an additional cobalt atom in an amorphous Si-rich SiN:H matrix with 13 atomic percent hydrogen (charge +1, mean over cells) was studied in PBEsol on r2SCAN geometries (remark: not checked against measurements; the glass is a bond-switching model), where its barrier for 10 Å migration out of its deepest site equals 2.52 eV.